First-principles data

[DFT (r2SCAN)] low-density a-InGaZnO4 (ρ = 5.53 g/cm³), Ga atom (bonded to 4 O; 3.59 Å from the defect) at interstitial H (charge -1; as H on metal; nearest metals In at 2.0 Å, In at 2.0 Å, Zn at 2.4 Å, Zn at 2.9 Å and In at 3.1 Å) (remark: not checked against measurements; a learned potential made the glass; usually not the lowest form at this charge; without the cell's charged background, about 0.2 eV higher per unit of positive charge; with the core hole its sign may differ): initial-state Ga 1s core-level shift (CLS) from the mean Ga binding energy in the defect-free film = -0.51 eV, ΔEB(Ga 1s, initial state) with respect to the same site in the defect-free cell = -0.03 eV